compound & space group & system & method & remark & density of states within about 0.4 eV of the Fermi energy [states/eV per atom] \\
\hline
ScAuGa intermetallic & P6̄2m & - & r2SCAN & - & 0.291 \\
VMo2NbS8 & Cm & neutral Mo vacancy (site 2 of 2), 24-atom cell & rVV10 & doubtful: the cell, or its vacuum, may be too small for this result & 0.431 \\